compound  space group  system  theory  remark  result  expt.
lead diselenide  I4/mcm  Mg replacing Pb, 1 of 8 replaced  PBEsol  -  unit cell dimension a 6.311 angstrom; lattice parameter c 7.703 angstrom; average distance from the dopant site to its 8 nearest neighbors 2.920 angstrom; atomic volume change ΔΩ/Ω0 -2.416 %  -
TaV₂W₃  P4/mmm  Mo replacing W (next to 8 V and 6 W), 1 of 12 replaced  r2SCAN  -  unit cell dimension a 3.122 angstrom; lattice parameter c 9.375 angstrom; average distance from the dopant site to its 14 nearest neighbors 2.855 angstrom; atomic volume change ΔΩ/Ω0 -0.038 %  -
Bi₄Sb₂Se₄Te₅  Cm  -  HSE06+D3  -  unit cell dimension a 20.62 angstrom; b lattice parameter 4.231 angstrom; lattice parameter c 14.01 angstrom; D_calc 7.111 g/cc; mean distance to the closest neighbouring atom 2.907 angstrom; interaxial angle β in the conventional cell 129.0 deg  -
La2Pd4Sn3Ge  C222  Zn substituting for Sn (4-fold site), 1 in 9  r2SCAN  doubtful: the k-mesh, or the interpolation on it, may be too coarse  unit cell dimension a 6.428 angstrom; b lattice parameter 6.474 angstrom  -
Mg4In3  P63/m  -  r2SCAN  -  unit cell dimension a 8.368 angstrom; lattice parameter c 5.305 angstrom  -
ordered TaW₄.₅Mo₀.₅  -  (10-10) film, approximately 8 Å thick, {211} in cubic notation  PBEsol  -  unit cell dimension a 4.474 angstrom; b lattice parameter 11.00 angstrom; mean distance to the closest neighbouring atom 2.606 angstrom; distance between the outermost atomic planes 6.325 angstrom  -
Co₂NiCuAl₄  Amm2  -  r2SCAN  -  unit cell dimension a 4.080 angstrom; b lattice parameter 5.623 angstrom; lattice parameter c 8.212 angstrom  -
marcasite-type NiSe2  Pnnm  Pt substituting for Ni, 1 in 8  r2SCAN  -  unit cell dimension a 4.928 angstrom; b lattice parameter 6.027 angstrom; lattice parameter c 3.680 angstrom; average distance from the dopant site to its 6 nearest neighbors 2.545 angstrom; atomic volume change ΔΩ/Ω0 1.949 %  -
dimagnesium silicate  Cmc2₁  Sn replacing Mg (4-fold site), 1 of 20 replaced  HSE06  -  unit cell dimension a 2.787 angstrom; b lattice parameter 9.471 angstrom; lattice parameter c 9.415 angstrom; atomic volume change ΔΩ/Ω0 2.699 %  -
Sc₂NiGa  P4/mmm  -  r2SCAN  -  unit cell dimension a 3.235 angstrom; lattice parameter c 6.546 angstrom  -
rhombohedral barium metatitanate  -  Cr replacing Ti, 7.14% Cr doping  r2SCAN  -  unit cell dimension a 5.672 angstrom; lattice parameter c 6.980 angstrom; average distance from the dopant site to its 6 nearest neighbors 1.983 angstrom; atomic volume change ΔΩ/Ω0 -0.502 %  -
La₂AgGa₁₀  C2/m  Zn replacing Ga (site 1 of 4), 1 of 40 replaced  r2SCAN  -  unit cell dimension a 6.363 angstrom; b lattice parameter 6.360 angstrom; lattice parameter c 13.21 angstrom; average distance from the dopant site to its 4 nearest neighbors 2.584 angstrom; atomic volume change ΔΩ/Ω0 -0.302 %  -
Co3Ag2Cu2  R3m  -  r2SCAN  -  unit cell dimension a 2.634 angstrom; lattice parameter c 45.52 angstrom  -
Rb₂Cd₅As₄  Cmcm  Ag replacing Cd (site 3 of 3), 1 of 20 replaced  r2SCAN  -  unit cell dimension a 12.48 angstrom; b lattice parameter 7.612 angstrom; lattice parameter c 12.56 angstrom; average distance from the dopant site to its 4 nearest neighbors 2.744 angstrom; atomic volume change ΔΩ/Ω0 -0.670 %  -
ThOs2  Fd-3m  -  r2SCAN  -  unit cell dimension a 7.694 angstrom  a = 7.705 Å (MgCu2 type)
hcp Al  P63/mmc  Ge substituting for Al, 2.08% Ge  r2SCAN  -  unit cell dimension a 2.815 angstrom; lattice parameter c 4.679 angstrom; average distance from the dopant site to its 12 nearest neighbors 2.846 angstrom; atomic volume change ΔΩ/Ω0 0.304 %  -
iron monoxide  Fm3̄m  -  r2SCAN  -  unit cell dimension a 4.264 angstrom; D_calc 6.156 g/cc; mean distance to the closest neighbouring atom 2.132 angstrom; mean nearest-neighbour (NN) distance of iron for a coordination number of 6 2.132 angstrom  a = 4.311 Å (NaCl type, on Fe boundary), density = 5.87 g/cm³ (rock-salt, 298 K, wuestite Fe_xO, nominally FeO, X-ray density)
Sn2WMoS8  P3m1  Cl substituting for S (site 5 of 8), 1 in 32  r2SCAN+D3(BJ)  -  unit cell dimension a 3.379 angstrom; lattice parameter c 24.52 angstrom; average distance from the dopant site to its 3 nearest neighbors 2.536 angstrom; atomic volume change ΔΩ/Ω0 0.352 %  -
Pb4S3Se  Pmmn  -  r2SCAN  -  unit cell dimension a 4.259 angstrom; b lattice parameter 6.029 angstrom; lattice parameter c 17.05 angstrom; D_calc 7.616 g/cc; mean distance to the closest neighbouring atom 2.992 angstrom; separation of the closest pair of atoms 2.984 angstrom  -
NaLiZnTe₂  P3m1  -  HSE06  -  unit cell dimension a 7.742 angstrom; b lattice parameter 4.470 angstrom; lattice parameter c 7.646 angstrom; D_calc 4.399 g/cc; mean distance to the closest neighbouring atom 2.772 angstrom; mean nearest-neighbour (NN) distance of zinc for a coordination number of 4 2.732 angstrom  -
Ca3LaTi4O12  Pm  V substituting for Ti (site 2 of 2), 1 in 8  r2SCAN  -  unit cell dimension a 5.425 angstrom; b lattice parameter 7.697 angstrom; lattice parameter c 5.478 angstrom; average distance from the dopant site to its 6 nearest neighbors 1.999 angstrom; atomic volume change ΔΩ/Ω0 -0.253 %  -
Si₈C₇Ge  Amm2  N replacing C (site 1 of 4), 1 of 14 replaced  r2SCAN  -  unit cell dimension a 6.388 angstrom; b lattice parameter 6.365 angstrom; lattice parameter c 8.932 angstrom; average distance from the dopant site to its 4 nearest neighbors 1.945 angstrom; atomic volume change ΔΩ/Ω0 -0.751 %  -
Hf₂InN  P6₃/mmc  -  r2SCAN  -  unit cell dimension a 3.232 angstrom; lattice parameter c 14.80 angstrom  c = 14.74 Å (Cr2AlC type)
RbPbAs  P63mc  Au substituting for Pb, 1 in 8  r2SCAN  -  unit cell dimension a 4.344 angstrom; lattice parameter c 12.92 angstrom; average distance from the dopant site to its 3 nearest neighbors 2.530 angstrom; atomic volume change ΔΩ/Ω0 -1.247 %  -